Simulation summary

rVV10 predicts that As_Se (next to 2 Ta and 1 Zr) in triclinic TaZr2Se6 (P-1) (1/24 substitution) has an average DOS within approximately ±0.4 eV of the Fermi level of 0.336 states/eV per atom. TM gives O_N (site 3 of 3) in trigonal NbTaCN (P3m1) (1/12 substitution) an average DOS within approximately ±0.4 eV of the Fermi level of 0.368 states/eV per atom. TASK predicts that triclinic VMoS3Se (P1) has an average DOS within approximately ±0.4 eV of the Fermi level of 0.458 states/eV per atom. DFT-HSE06 predicts that TaFeGe (P-62m) (remark: doubtful: the cells may be in different spin or electronic states, so their differences needn't come from the stated change) has an average DOS within approximately ±0.4 eV of the Fermi level of 0.420 states/eV per atom. BEEF-vdW gives Ga_In^{×} (next to 1 As and 3 N) in monoclinic GaInNAs (Cm) (supercell of 32 atoms) an average DOS within approximately ±0.4 eV of the Fermi level of 0.136 states/eV per atom. DFT-HSE06 predicts that Mo substituting for Cr in HfZrCr4 (F-43m) (1 in 16) has an average DOS within approximately ±0.4 eV of the Fermi level of 0.507 states/eV per atom. DFT-r2SCAN gives Mg substituting for Ti in D022 TiAl3 (I4/mmm) (20% Mg) an average DOS within approximately ±0.4 eV of the Fermi level of 0.368 states/eV per atom. DFT-PBEsol gives Mn2FeGe (P4/mmm) an average DOS within approximately ±0.4 eV of the Fermi level of 0.802 states/eV per atom, a spin polarisation near the Fermi level of 18.65 % and a maximum local spin moment of 2.027 μB. r2SCAN+rVV10 predicts that Au_Ni in tetragonal NiHfSi2 (P4/nmm) (1/8 substitution) has an average DOS within approximately ±0.4 eV of the Fermi level of 0.569 states/eV per atom. DFT-r2SCAN predicts that Sn_Ga in tetragonal AlGaRu4Sc2 (P4/mmm) (1/4 substitution) has an average DOS within approximately ±0.4 eV of the Fermi level of 0.963 states/eV per atom. DFT-HSE06 predicts that Ir7Al (Fm-3m) has an average DOS within approximately ±0.4 eV of the Fermi level of 0.536 states/eV per atom. DFT-PBEsol gives Y substituting for In in TiAl3-type Pd3In (I4/mmm) (12.5% Y) an average DOS within approximately ±0.4 eV of the Fermi level of 0.566 states/eV per atom. DFT-PBEsol predicts that tetragonal ZnAgNi11Sb3 (P4mm) has an average DOS within approximately ±0.4 eV of the Fermi level of 0.783 states/eV per atom. DFT (LDA) predicts that Zr_Nb in cubic Co5Nb (F-43m) (1/4 substitution) has an average DOS within approximately ±0.4 eV of the Fermi level of 1.500 states/eV per atom, a spin polarisation near the Fermi level of -59.11 %, a total spin magnetic moment of the cell of 21.52 μB and a maximum local spin moment of 1.552 μB. DFT-r2SCAN gives Ca substituting for La in La2NiAl4Ge2 (I4/mmm) (1 in 8) an average DOS within approximately ±0.4 eV of the Fermi level of 0.415 states/eV per atom. r2SCAN+rVV10 predicts that hexagonal Zr7HfTi (P-6m2) has an average DOS within approximately ±0.4 eV of the Fermi level of 0.935 states/eV per atom and a mixing enthalpy with respect to P6/mmm TiZr8 and P6/mmm TiHf8 of -16.49 meV atom⁻¹. DFT-HSE06 gives V_Fe^{×} (9-fold site) in trigonal Ga2Fe6B (P31m) (supercell of 27 atoms) an average DOS within approximately ±0.4 eV of the Fermi level of 0.245 states/eV per atom, a spin polarisation near the Fermi level of -47.94 %, a total spin magnetic moment of the cell of 44.84 μB and a maximum local spin moment of 2.985 μB. DFT-PBEsol predicts that a neutral Co-on-Ge antisite in Ba3Co4Ge4 (I-43m) (33-atom cell) has an average DOS within approximately ±0.4 eV of the Fermi level of 0.819 states/eV per atom, a spin polarisation near the Fermi level of -5.51 %, a total spin magnetic moment of the cell of 3.016 μB and a maximum local spin moment of 1.559 μB. mBEEF gives a neutral H interstitial in Mg2MnPd3 (P-3m1) (36-atom cell) (remark: not the ground state) an average DOS within approximately ±0.4 eV of the Fermi level of 0.387 states/eV per atom, a spin polarisation near the Fermi level of -16.50 %, a total spin magnetic moment of the cell of 27.67 μB and a maximum local spin moment of 4.214 μB. r2SCAN+rVV10 gives tetragonal Zn6PdCo (P4/mmm) an average DOS within approximately ±0.4 eV of the Fermi level of 0.474 states/eV per atom. DFT-PBEsol predicts that tetragonal NiPdCoFe (P4mm) has an average DOS within approximately ±0.4 eV of the Fermi level of 1.058 states/eV per atom, a spin polarisation near the Fermi level of -67.44 % and a maximum local spin moment of 2.780 μB. DFT-HSE06 gives P_C (site 2 of 6) in trigonal Nb7HfC6Si2 (P3m1) (with 4.17% phosphorus) an average DOS within approximately ±0.4 eV of the Fermi level of 0.325 states/eV per atom. DFT (LDA) predicts that V_Ba^{×} in tetragonal In2PtRhBa (P4/nmm) (supercell of 30 atoms) has an average DOS within approximately ±0.4 eV of the Fermi level of 0.489 states/eV per atom. DFT-PBEsol predicts that Ru_Zr (6-fold site) in hexagonal zirconium monoxide (1/18 substitution) has an average DOS within approximately ±0.4 eV of the Fermi level of 0.212 states/eV per atom.